Relaxed structures from a DFT study of Cr at the coincidence interface of Ru(0001) with Ti-terminated TiN(111)

They can include metastable forms and reference structures, such as a clean host or a free molecule. Learned potentials proposed many of the starting structures, and made any amorphous part.

A slab (CrN39Ru95Ti52, net moment 9.5 μB), relaxed in r2SCAN with the first 42 atoms held:
187
Lattice="10.8172 0 0 -5.4086 9.368 0 0 0 33.02" pbc="T T F"
N 9.146 0.509 12.517
N 1.241 1.209 12.483
N 4.123 1.935 12.506
N 7.038 2.648 12.53
N -0.829 3.342 12.506
N 2.091 4.081 12.517
N 4.997 4.837 12.53
N -2.904 5.509 12.53
N 5.836 7.718 12.506
N -2.106 8.404 12.517
N 0.021 6.216 12.559
N 2.923 7.017 12.559
N 0.777 9.129 12.559
Ti 0.005 0.037 13.664
Ti 2.873 0.724 13.664
Ti 5.772 1.468 13.702
Ti 8.705 2.208 13.712
Ti 0.844 2.865 13.664
Ti 3.782 3.613 13.712
Ti 6.649 4.331 13.696
Ti -1.25 5.003 13.702
Ti 1.758 5.74 13.688
Ti 4.608 6.523 13.702
Ti -3.357 7.173 13.712
Ti -0.503 7.863 13.688
Ti 2.466 8.76 13.688
Ru 1.241 1.209 15.93
Ru 3.972 1.2 15.915
Ru 6.758 1.179 15.923
Ru 9.415 1.167 15.922
Ru 2.525 3.518 15.922
Ru 5.323 3.512 15.897
Ru -0.117 3.578 15.915
Ru 8.022 3.593 15.897
Ru 3.865 5.813 15.923
Ru 6.602 5.89 15.897
Ru -1.492 6.002 15.923
Ru 5.276 8.216 15.915
Ru -2.811 8.309 15.922
Ru 1.175 5.907 16.024
Ru 2.613 8.171 16.024
Ru -0.067 8.285 16.024
Ti 10.809 0.005 6.503
Ti 2.908 0.729 6.503
Ti 5.818 1.448 6.502
Ti 8.728 2.169 6.502
Ti 0.822 2.892 6.503
Ti 3.737 3.613 6.502
Ti 6.649 4.332 6.5
Ti -1.256 5.054 6.503
Ti 1.656 5.774 6.507
Ti 4.568 6.493 6.502
Ti -3.335 7.213 6.502
Ti -0.422 7.935 6.507
Ti 2.487 8.654 6.507
N 4.569 0.247 7.622
N 7.478 0.968 7.622
N -0.425 1.689 7.617
N 2.49 2.412 7.617
N 5.4 3.132 7.618
N 8.313 3.849 7.618
N 0.41 4.572 7.622
N 3.322 5.296 7.622
N 6.236 6.013 7.618
N -1.669 6.731 7.622
N 1.241 7.454 7.625
N 4.152 8.175 7.622
N -3.75 8.894 7.617
Ti 9.142 0.491 8.828
Ti 1.241 1.209 8.82
Ti 4.154 1.928 8.829
Ti 7.062 2.649 8.828
Ti -0.838 3.372 8.829
Ti 2.078 4.093 8.828
Ti 4.987 4.816 8.828
Ti -2.917 5.53 8.828
Ti -0.003 6.252 8.836
Ti 2.905 6.977 8.836
Ti 5.816 7.695 8.829
Ti -2.088 8.41 8.828
Ti 0.822 9.133 8.836
N 10.809 0.006 10.068
N 2.907 0.728 10.069
N 5.812 1.45 10.081
N 8.722 2.166 10.074
N 0.824 2.892 10.068
N 3.738 3.619 10.074
N 6.649 4.332 10.078
N -1.254 5.047 10.08
N 1.66 5.777 10.089
N 4.573 6.498 10.081
N -3.329 7.209 10.074
N -0.421 7.93 10.089
N 2.484 8.656 10.089
Ti 4.563 0.242 11.334
Ti 7.467 0.97 11.333
Ti -0.428 1.68 11.322
Ti 2.484 2.419 11.323
Ti 5.387 3.138 11.325
Ti 8.314 3.834 11.324
Ti 0.416 4.57 11.335
Ti 3.329 5.304 11.332
Ti 6.246 6.022 11.325
Ti -1.666 6.72 11.332
Ti 4.15 8.183 11.334
Ti -3.742 8.895 11.322
Ti 1.241 7.454 11.361
Ru -0.113 2.002 18.044
Ru 2.601 1.982 18.044
Ru 6.648 4.332 18.03
Ru -4.182 9.009 18.044
Ru 5.324 1.983 18.055
Ru 8.02 2.009 18.057
Ru 1.228 4.332 18.073
Ru 3.949 4.305 18.055
Ru -1.475 4.36 18.055
Ru 2.587 6.647 18.11
Ru -2.843 6.682 18.066
Ru -0.135 6.691 18.111
Ru 5.275 6.652 18.056
Ru -1.461 9.025 18.072
Ru 1.263 9.025 18.111
Ru 3.949 9.007 18.074
Ru 1.237 1.208 20.155
Ru 3.948 1.216 20.167
Ru 6.659 1.221 20.176
Ru 9.357 1.213 20.168
Ru -0.122 3.55 20.168
Ru 2.592 3.542 20.167
Ru 5.301 3.546 20.164
Ru 7.999 3.557 20.173
Ru -1.483 5.896 20.175
Ru 1.232 5.887 20.194
Ru 3.948 5.875 20.174
Ru 6.641 5.889 20.166
Ru -2.825 8.238 20.167
Ru -0.115 8.244 20.201
Ru 2.6 8.231 20.196
Ru 5.3 8.227 20.175
Ru -0.114 1.99 22.326
Ru 2.588 1.987 22.327
Ru 5.295 1.99 22.33
Ru 8.002 1.994 22.336
Ru -1.469 4.333 22.328
Ru 1.235 4.329 22.329
Ru 3.942 4.328 22.331
Ru 6.646 4.331 22.316
Ru -2.823 6.677 22.34
Ru -0.118 6.676 22.328
Ru 2.59 6.673 22.33
Ru 5.291 6.675 22.328
Ru -4.175 9.017 22.324
Ru -1.469 9.018 22.325
Ru 1.237 9.018 22.336
Ru 3.947 9.017 22.334
Ru 1.234 1.212 24.466
Ru 3.942 1.212 24.466
Ru 6.647 1.21 24.468
Ru 9.35 1.208 24.47
Ru -0.115 3.547 24.466
Ru 5.293 3.549 24.464
Ru 2.588 3.55 24.461
Ru 7.996 3.556 24.473
Ru -1.48 5.898 24.46
Ru 1.24 5.892 24.467
Ru 3.939 5.892 24.464
Ru 6.656 5.897 24.46
Ru -2.819 8.224 24.462
Ru -0.12 8.234 24.477
Ru 2.59 8.236 24.473
Ru 5.298 8.233 24.476
Ru -0.117 1.988 26.514
Ru 2.591 1.985 26.507
Ru 5.297 1.991 26.514
Ru 7.998 1.997 26.519
Ru -1.45 4.309 26.513
Ru 1.23 4.336 26.506
Ru 3.949 4.335 26.508
Ru 6.627 4.311 26.513
Ru -0.087 6.67 26.511
Ru 2.589 6.674 26.512
Ru 5.268 6.666 26.513
Ru -4.178 9.043 26.513
Ru -1.457 9.044 26.512
Ru 1.235 9.013 26.517
Ru 3.947 9.012 26.517
Cr -2.82 6.674 26.613

A slab (CrN39Ru96Ti52, net moment 8.1 μB), relaxed in r2SCAN with the first 42 atoms held:
188
Lattice="10.8172 0 0 -5.4086 9.368 0 0 0 33.02" pbc="T T F"
N 9.146 0.509 12.517
N 1.241 1.209 12.483
N 4.123 1.935 12.506
N 7.038 2.648 12.53
N -0.829 3.342 12.506
N 2.091 4.081 12.517
N 4.997 4.837 12.53
N -2.904 5.509 12.53
N 5.836 7.718 12.506
N -2.106 8.404 12.517
N 0.021 6.216 12.559
N 2.923 7.017 12.559
N 0.777 9.129 12.559
Ti 0.005 0.037 13.664
Ti 2.873 0.724 13.664
Ti 5.772 1.468 13.702
Ti 8.705 2.208 13.712
Ti 0.844 2.865 13.664
Ti 3.782 3.613 13.712
Ti 6.649 4.331 13.696
Ti -1.25 5.003 13.702
Ti 1.758 5.74 13.688
Ti 4.608 6.523 13.702
Ti -3.357 7.173 13.712
Ti -0.503 7.863 13.688
Ti 2.466 8.76 13.688
Ru 1.241 1.209 15.93
Ru 3.972 1.2 15.915
Ru 6.758 1.179 15.923
Ru 9.415 1.167 15.922
Ru 2.525 3.518 15.922
Ru 5.323 3.512 15.897
Ru -0.117 3.578 15.915
Ru 8.022 3.593 15.897
Ru 3.865 5.813 15.923
Ru 6.602 5.89 15.897
Ru -1.492 6.002 15.923
Ru 5.276 8.216 15.915
Ru -2.811 8.309 15.922
Ru 1.175 5.907 16.024
Ru 2.613 8.171 16.024
Ru -0.067 8.285 16.024
Cr -0.003 6.262 4.383
Ti 10.809 0.004 6.487
Ti 2.907 0.722 6.501
Ti 5.82 1.429 6.499
Ti 8.734 2.172 6.5
Ti 0.814 2.911 6.497
Ti 3.72 3.621 6.499
Ti 6.665 4.342 6.496
Ti -1.239 5.072 6.515
Ti 1.631 5.78 6.52
Ti 4.563 6.497 6.501
Ti -3.314 7.21 6.496
Ti -0.414 7.911 6.521
Ti 2.475 8.638 6.5
N 4.562 0.256 7.621
N 7.486 0.965 7.613
N -0.421 1.687 7.61
N 2.484 2.407 7.607
N 5.4 3.132 7.598
N 8.309 3.838 7.617
N 0.41 4.567 7.644
N 3.333 5.298 7.62
N 6.235 6.021 7.609
N -1.673 6.733 7.645
N 1.245 7.457 7.648
N 4.152 8.18 7.614
N -3.754 8.891 7.609
Ti 9.142 0.492 8.822
Ti 1.242 1.209 8.815
Ti 4.152 1.932 8.824
Ti 7.06 2.646 8.823
Ti -0.846 3.367 8.834
Ti 2.087 4.093 8.832
Ti 4.991 4.816 8.823
Ti -2.922 5.522 8.832
Ti 2.913 6.973 8.84
Ti 5.816 7.695 8.823
Ti -2.089 8.42 8.832
Ti 0.819 9.141 8.841
Ti -0.003 6.252 8.862
N 10.809 0.006 10.066
N 2.905 0.732 10.068
N 5.811 1.452 10.08
N 8.72 2.163 10.074
N 0.824 2.892 10.067
N 3.741 3.619 10.073
N 6.648 4.329 10.077
N -1.257 5.044 10.086
N 1.664 5.776 10.095
N 4.577 6.498 10.08
N -3.329 7.209 10.073
N -0.422 7.934 10.095
N 2.484 8.655 10.088
Ti 4.563 0.242 11.333
Ti 7.469 0.97 11.331
Ti -0.427 1.68 11.321
Ti 2.484 2.417 11.321
Ti 5.387 3.137 11.321
Ti 8.314 3.835 11.323
Ti 0.417 4.568 11.335
Ti 3.329 5.303 11.331
Ti 6.245 6.023 11.323
Ti -1.667 6.721 11.333
Ti 4.15 8.184 11.333
Ti -3.743 8.894 11.321
Ti 1.242 7.455 11.362
Ru -0.113 2.003 18.044
Ru 2.601 1.983 18.045
Ru 6.647 4.332 18.031
Ru -4.182 9.01 18.045
Ru 5.324 1.984 18.055
Ru 8.02 2.008 18.055
Ru 1.228 4.332 18.074
Ru 3.948 4.305 18.056
Ru -1.475 4.361 18.056
Ru 2.587 6.647 18.111
Ru -2.844 6.682 18.056
Ru -0.136 6.691 18.111
Ru 5.274 6.652 18.056
Ru -1.461 9.025 18.073
Ru 1.264 9.026 18.11
Ru 3.948 9.007 18.073
Ru 1.238 1.209 20.157
Ru 3.947 1.216 20.169
Ru 6.659 1.222 20.175
Ru 9.357 1.214 20.168
Ru 2.591 3.543 20.168
Ru 5.301 3.547 20.166
Ru -0.122 3.551 20.169
Ru 7.999 3.558 20.166
Ru -1.484 5.896 20.176
Ru 1.23 5.887 20.196
Ru 3.948 5.875 20.176
Ru 6.641 5.889 20.166
Ru -2.825 8.238 20.168
Ru -0.115 8.245 20.196
Ru 2.6 8.231 20.196
Ru 5.299 8.228 20.169
Ru -0.113 1.991 22.329
Ru 2.588 1.988 22.329
Ru 5.294 1.99 22.333
Ru 8.001 1.992 22.333
Ru -1.468 4.334 22.333
Ru 1.236 4.329 22.33
Ru 3.94 4.329 22.333
Ru 6.645 4.333 22.321
Ru -2.824 6.678 22.333
Ru -0.119 6.674 22.333
Ru 2.59 6.673 22.333
Ru 5.292 6.674 22.333
Ru -4.174 9.019 22.329
Ru -1.471 9.019 22.33
Ru 1.238 9.019 22.333
Ru 3.944 9.018 22.33
Ru 1.236 1.21 24.47
Ru 3.94 1.211 24.47
Ru 6.645 1.211 24.467
Ru 9.35 1.209 24.469
Ru -0.117 3.55 24.47
Ru 2.587 3.551 24.469
Ru 5.293 3.553 24.468
Ru 7.996 3.552 24.468
Ru -1.47 5.893 24.467
Ru 1.236 5.893 24.472
Ru 3.941 5.893 24.467
Ru 6.645 5.893 24.467
Ru -2.821 8.237 24.469
Ru -0.117 8.236 24.472
Ru 2.589 8.236 24.472
Ru 5.294 8.236 24.47
Ru -0.117 1.991 26.514
Ru 2.59 1.992 26.514
Ru 5.294 1.994 26.515
Ru 7.997 1.992 26.515
Ru -1.47 4.332 26.515
Ru 1.236 4.333 26.513
Ru 3.942 4.333 26.515
Ru 6.646 4.333 26.514
Ru -2.82 6.674 26.515
Ru -0.116 6.677 26.513
Ru 2.588 6.673 26.513
Ru 5.295 6.673 26.515
Ru -4.17 9.015 26.514
Ru -1.467 9.018 26.513
Ru 1.239 9.017 26.513
Ru 3.942 9.016 26.513

A slab (CrN39Ru96Ti52, net moment 8.1 μB), relaxed in r2SCAN with the first 42 atoms held:
188
Lattice="10.8172 0 0 -5.4086 9.368 0 0 0 33.02" pbc="T T F"
N 9.146 0.509 12.517
N 1.241 1.209 12.483
N 4.123 1.935 12.506
N 7.038 2.648 12.53
N -0.829 3.342 12.506
N 2.091 4.081 12.517
N 4.997 4.837 12.53
N -2.904 5.509 12.53
N 5.836 7.718 12.506
N -2.106 8.404 12.517
N 0.021 6.216 12.559
N 2.923 7.017 12.559
N 0.777 9.129 12.559
Ti 0.005 0.037 13.664
Ti 2.873 0.724 13.664
Ti 5.772 1.468 13.702
Ti 8.705 2.208 13.712
Ti 0.844 2.865 13.664
Ti 3.782 3.613 13.712
Ti 6.649 4.331 13.696
Ti -1.25 5.003 13.702
Ti 1.758 5.74 13.688
Ti 4.608 6.523 13.702
Ti -3.357 7.173 13.712
Ti -0.503 7.863 13.688
Ti 2.466 8.76 13.688
Ru 1.241 1.209 15.93
Ru 3.972 1.2 15.915
Ru 6.758 1.179 15.923
Ru 9.415 1.167 15.922
Ru 2.525 3.518 15.922
Ru 5.323 3.512 15.897
Ru -0.117 3.578 15.915
Ru 8.022 3.593 15.897
Ru 3.865 5.813 15.923
Ru 6.602 5.89 15.897
Ru -1.492 6.002 15.923
Ru 5.276 8.216 15.915
Ru -2.811 8.309 15.922
Ru 1.175 5.907 16.024
Ru 2.613 8.171 16.024
Ru -0.067 8.285 16.024
Cr 7.062 2.651 4.378
Ti 10.793 0.013 6.5
Ti 2.923 0.74 6.499
Ti 5.835 1.467 6.516
Ti 8.702 2.175 6.514
Ti 0.818 2.896 6.502
Ti 3.757 3.609 6.495
Ti 6.656 4.308 6.514
Ti -1.269 5.038 6.496
Ti 1.655 5.772 6.491
Ti 4.568 6.484 6.5
Ti -3.334 7.194 6.498
Ti -0.416 7.937 6.505
Ti 2.478 8.673 6.502
N 4.565 0.236 7.621
N 7.479 0.963 7.644
N -0.414 1.691 7.615
N 2.489 2.419 7.608
N 5.396 3.134 7.641
N 8.317 3.852 7.64
N 0.409 4.576 7.615
N 3.318 5.293 7.614
N 6.229 6.022 7.618
N -1.662 6.728 7.612
N 1.245 7.451 7.617
N 4.146 8.17 7.612
N -3.75 8.894 7.598
Ti 9.151 0.491 8.831
Ti 1.246 1.209 8.816
Ti 4.149 1.921 8.834
Ti -0.83 3.366 8.833
Ti 2.078 4.093 8.821
Ti 4.986 4.825 8.832
Ti -2.92 5.537 8.833
Ti -0.003 6.253 8.829
Ti 2.905 6.977 8.83
Ti 5.813 7.698 8.823
Ti -2.091 8.406 8.822
Ti 0.814 9.128 8.841
Ti 7.062 2.649 8.854
N 10.812 0.006 10.067
N 2.905 0.726 10.067
N 5.808 1.447 10.086
N 8.726 2.165 10.08
N 0.828 2.892 10.068
N 3.739 3.619 10.073
N 6.649 4.335 10.084
N -1.253 5.046 10.079
N 1.66 5.777 10.086
N 4.57 6.501 10.079
N -3.331 7.211 10.073
N -0.423 7.927 10.088
N 2.484 8.655 10.088
Ti 4.563 0.242 11.333
Ti 7.467 0.968 11.333
Ti -0.429 1.68 11.322
Ti 2.483 2.42 11.321
Ti 5.386 3.138 11.325
Ti 8.316 3.835 11.325
Ti 0.416 4.571 11.333
Ti 3.328 5.303 11.331
Ti 6.247 6.021 11.324
Ti -1.664 6.721 11.331
Ti 4.15 8.181 11.333
Ti -3.742 8.895 11.319
Ti 1.242 7.453 11.36
Ru -0.113 2.003 18.044
Ru 2.601 1.983 18.045
Ru 6.647 4.332 18.031
Ru -4.181 9.01 18.045
Ru 5.324 1.984 18.056
Ru 8.02 2.008 18.056
Ru 1.228 4.332 18.074
Ru 3.948 4.306 18.056
Ru -1.475 4.361 18.056
Ru 2.587 6.647 18.111
Ru -2.844 6.682 18.056
Ru -0.135 6.691 18.111
Ru 5.275 6.652 18.056
Ru -1.461 9.025 18.073
Ru 1.264 9.026 18.11
Ru 3.949 9.007 18.073
Ru 1.239 1.209 20.157
Ru 3.947 1.216 20.169
Ru 6.659 1.222 20.175
Ru 9.357 1.214 20.168
Ru 2.592 3.543 20.168
Ru 5.301 3.547 20.166
Ru -0.122 3.551 20.169
Ru 7.999 3.558 20.166
Ru -1.484 5.896 20.176
Ru 1.231 5.887 20.196
Ru 3.949 5.875 20.175
Ru 6.641 5.889 20.166
Ru -2.825 8.238 20.168
Ru -0.115 8.245 20.196
Ru 2.6 8.231 20.196
Ru 5.299 8.228 20.169
Ru -0.113 1.991 22.329
Ru 2.588 1.988 22.329
Ru 5.294 1.99 22.333
Ru 8.002 1.992 22.333
Ru -1.468 4.334 22.333
Ru 1.236 4.329 22.33
Ru 3.94 4.329 22.333
Ru 6.645 4.333 22.321
Ru -2.824 6.678 22.333
Ru -0.118 6.675 22.333
Ru 2.59 6.673 22.333
Ru 5.292 6.674 22.333
Ru -4.174 9.019 22.329
Ru -1.471 9.019 22.33
Ru 1.238 9.019 22.333
Ru 3.945 9.018 22.33
Ru 1.236 1.21 24.47
Ru 3.94 1.211 24.47
Ru 6.645 1.211 24.467
Ru 9.35 1.209 24.469
Ru -0.117 3.551 24.469
Ru 2.588 3.551 24.469
Ru 5.294 3.553 24.468
Ru 7.996 3.552 24.468
Ru -1.47 5.893 24.467
Ru 1.236 5.893 24.472
Ru 3.942 5.893 24.467
Ru 6.645 5.893 24.467
Ru -2.82 8.237 24.469
Ru -0.117 8.236 24.472
Ru 2.589 8.236 24.472
Ru 5.294 8.236 24.47
Ru -0.117 1.991 26.514
Ru 2.59 1.992 26.514
Ru 5.295 1.994 26.515
Ru 7.998 1.992 26.515
Ru -1.47 4.332 26.515
Ru 1.236 4.333 26.513
Ru 3.942 4.333 26.515
Ru 6.646 4.333 26.514
Ru -2.82 6.674 26.515
Ru -0.116 6.677 26.513
Ru 2.588 6.673 26.513
Ru 5.296 6.673 26.515
Ru -4.17 9.015 26.514
Ru -1.467 9.018 26.513
Ru 1.24 9.017 26.513
Ru 3.942 9.016 26.513

A slab (CrN39Ru96Ti52, net moment 9.8 μB), relaxed in r2SCAN with the first 42 atoms held:
188
Lattice="10.8172 0 0 -5.4086 9.368 0 0 0 33.02" pbc="T T F"
N 9.146 0.509 12.517
N 1.241 1.209 12.483
N 4.123 1.935 12.506
N 7.038 2.648 12.53
N -0.829 3.342 12.506
N 2.091 4.081 12.517
N 4.997 4.837 12.53
N -2.904 5.509 12.53
N 5.836 7.718 12.506
N -2.106 8.404 12.517
N 0.021 6.216 12.559
N 2.923 7.017 12.559
N 0.777 9.129 12.559
Ti 0.005 0.037 13.664
Ti 2.873 0.724 13.664
Ti 5.772 1.468 13.702
Ti 8.705 2.208 13.712
Ti 0.844 2.865 13.664
Ti 3.782 3.613 13.712
Ti 6.649 4.331 13.696
Ti -1.25 5.003 13.702
Ti 1.758 5.74 13.688
Ti 4.608 6.523 13.702
Ti -3.357 7.173 13.712
Ti -0.503 7.863 13.688
Ti 2.466 8.76 13.688
Ru 1.241 1.209 15.93
Ru 3.972 1.2 15.915
Ru 6.758 1.179 15.923
Ru 9.415 1.167 15.922
Ru 2.525 3.518 15.922
Ru 5.323 3.512 15.897
Ru -0.117 3.578 15.915
Ru 8.022 3.593 15.897
Ru 3.865 5.813 15.923
Ru 6.602 5.89 15.897
Ru -1.492 6.002 15.923
Ru 5.276 8.216 15.915
Ru -2.811 8.309 15.922
Ru 1.175 5.907 16.024
Ru 2.613 8.171 16.024
Ru -0.067 8.285 16.024
Cr 7.48 0.952 4.367
Ti 10.796 0.007 6.502
Ti 2.918 0.735 6.5
Ti 5.836 1.442 6.526
Ti 8.712 2.157 6.525
Ti 0.81 2.891 6.499
Ti 3.744 3.602 6.498
Ti 6.652 4.319 6.499
Ti -1.256 5.042 6.5
Ti 1.661 5.785 6.503
Ti 4.557 6.498 6.499
Ti -3.335 7.213 6.484
Ti -0.413 7.944 6.506
Ti 2.485 8.67 6.532
N 4.566 0.24 7.623
N -0.42 1.684 7.616
N 2.486 2.413 7.611
N 5.401 3.139 7.618
N 8.309 3.855 7.619
N 0.413 4.574 7.616
N 3.322 5.291 7.616
N 6.235 6.008 7.601
N -1.664 6.732 7.606
N 1.233 7.451 7.625
N 4.16 8.175 7.623
N -3.755 8.897 7.601
N 7.478 0.967 7.681
Ti 9.155 0.489 8.842
Ti 1.241 1.207 8.817
Ti 4.154 1.928 8.828
Ti 7.058 2.662 8.843
Ti -0.839 3.371 8.828
Ti 2.078 4.093 8.822
Ti 4.987 4.816 8.824
Ti -2.917 5.532 8.821
Ti -0.005 6.252 8.833
Ti 2.904 6.978 8.835
Ti 5.817 7.693 8.823
Ti -2.09 8.409 8.82
Ti 0.813 9.123 8.852
N -0.002 0.004 10.07
N 2.906 0.727 10.067
N 5.81 1.45 10.087
N 8.723 2.167 10.08
N 0.825 2.891 10.067
N 3.738 3.62 10.073
N 6.648 4.338 10.08
N -1.254 5.047 10.08
N 1.658 5.776 10.088
N 4.574 6.498 10.08
N -3.33 7.209 10.072
N -0.426 7.926 10.091
N 2.484 8.654 10.095
Ti 4.561 0.243 11.334
Ti 7.467 0.97 11.335
Ti -0.428 1.682 11.324
Ti 2.483 2.418 11.32
Ti 5.385 3.138 11.326
Ti 8.316 3.836 11.324
Ti 0.417 4.57 11.332
Ti 3.33 5.304 11.329
Ti 6.247 6.022 11.321
Ti -1.667 6.721 11.328
Ti 4.151 8.181 11.334
Ti -3.742 8.894 11.319
Ti 1.241 7.453 11.362
Ru -0.113 2.003 18.044
Ru 2.601 1.983 18.045
Ru 6.647 4.332 18.031
Ru -4.181 9.01 18.045
Ru 5.324 1.984 18.055
Ru 8.02 2.008 18.055
Ru 1.228 4.332 18.074
Ru 3.948 4.305 18.056
Ru -1.475 4.361 18.056
Ru 2.587 6.647 18.111
Ru -2.844 6.682 18.056
Ru -0.136 6.691 18.111
Ru 5.275 6.652 18.056
Ru -1.461 9.025 18.073
Ru 1.264 9.026 18.11
Ru 3.949 9.007 18.073
Ru 1.239 1.209 20.157
Ru 3.947 1.216 20.169
Ru 6.659 1.222 20.175
Ru 9.357 1.214 20.168
Ru 2.592 3.543 20.168
Ru 5.301 3.547 20.166
Ru -0.122 3.551 20.169
Ru 7.999 3.557 20.166
Ru -1.484 5.896 20.176
Ru 1.231 5.887 20.196
Ru 3.949 5.875 20.175
Ru 6.641 5.889 20.166
Ru -2.825 8.238 20.168
Ru -0.115 8.245 20.196
Ru 2.6 8.231 20.195
Ru 5.299 8.228 20.169
Ru -0.113 1.991 22.329
Ru 2.588 1.988 22.329
Ru 5.294 1.99 22.332
Ru 8.002 1.992 22.333
Ru -1.468 4.334 22.333
Ru 1.236 4.329 22.33
Ru 3.94 4.328 22.333
Ru 6.645 4.333 22.321
Ru -2.824 6.678 22.333
Ru -0.118 6.674 22.333
Ru 2.59 6.672 22.333
Ru 5.292 6.674 22.333
Ru -4.174 9.019 22.329
Ru -1.471 9.019 22.33
Ru 1.238 9.019 22.333
Ru 3.945 9.018 22.33
Ru 1.236 1.21 24.47
Ru 3.94 1.21 24.47
Ru 6.645 1.211 24.467
Ru 9.35 1.209 24.469
Ru -0.116 3.55 24.47
Ru 2.588 3.551 24.469
Ru 5.294 3.552 24.467
Ru 7.996 3.552 24.467
Ru -1.47 5.893 24.467
Ru 1.236 5.892 24.472
Ru 3.942 5.893 24.467
Ru 6.645 5.892 24.467
Ru -2.82 8.237 24.469
Ru -0.117 8.236 24.472
Ru 2.589 8.236 24.472
Ru 5.294 8.236 24.47
Ru -0.117 1.99 26.514
Ru 2.591 1.992 26.514
Ru 5.294 1.994 26.515
Ru 7.998 1.992 26.515
Ru -1.47 4.332 26.515
Ru 1.236 4.333 26.513
Ru 3.943 4.332 26.515
Ru 6.646 4.333 26.514
Ru -2.82 6.674 26.515
Ru -0.116 6.676 26.513
Ru 2.588 6.673 26.513
Ru 5.296 6.673 26.515
Ru -4.17 9.015 26.514
Ru -1.467 9.018 26.513
Ru 1.24 9.016 26.513
Ru 3.942 9.016 26.513
